transition-state theory on ωB97M-V//r2SCAN+rVV10 with a CCSD(T) cluster correction gives the reaction O-Si(SiCl3)Cl2* + H2O → O-Si(SiCl3)Cl(OH)* + HCl (co-reactant's ligand exchange; following O-H* + Si2Cl6 → O-Si(SiCl3)Cl2* + HCl; the grafted Si is bonded to one O of the surface; SiCl3 = trichlorosilyl) on non-crystalline SiO2 with 4.1 surface OH per nm² (1.45 nm² cell) (remark: r2SCAN+rVV10 missed its lab check on barriers; a higher saddle may lie on the way; one patch of a glass that a learned potential made) a log10(k/s⁻¹) from the adsorbed state at 300 °C of 5.0 and a log10(k/s⁻¹) from the adsorbed state at 400 °C of 5.9.

transition-state theory on HSE06-D3(BJ)//r2SCAN+rVV10 with a ωB97M-V cluster correction predicts that the etch step (*Si)(*SiH)2SiH + HF(g) + H2O(g) → (*Si)(*SiH)SiHF + *SiH2 + H2O(g) (HF breaking the Si-Si chain bond, with H2O as the proton's relay) on (110)-oriented silicon in which every top surface atom carries one H atom (1.25 nm² cell) (remark: r2SCAN+rVV10 missed its lab check on barriers; a lower path may exist) has a log10(k/s⁻¹) for barrier crossing from the adsorbed state at 25 °C of -26.8, a log10(k/s⁻¹) for barrier crossing from the adsorbed state at 250 °C of -10.9 and a log10(k/s⁻¹) for barrier crossing from the adsorbed state at 600 °C of -2.5.

transition-state theory on RPBE//r2SCAN+rVV10 gives the reaction F* + H* → HF(g) (recombinative desorption) at two bonded surface atoms (Si-F and Ge-H) on otherwise hydrogen-covered (110) surface of silicon (1.25 nm² cell) (remark: r2SCAN+rVV10 missed its lab check on barriers; the products lie above the transition state) a log₁₀[k(400 °C)/s⁻¹] for the barrier-crossing step of -5.8, a log₁₀[k(600 °C)/s⁻¹] for the barrier-crossing step of -1.4, a log₁₀[k(800 °C)/s⁻¹] for the barrier-crossing step of 1.4 and a log₁₀[k(1000 °C)/s⁻¹] for the barrier-crossing step of 3.3.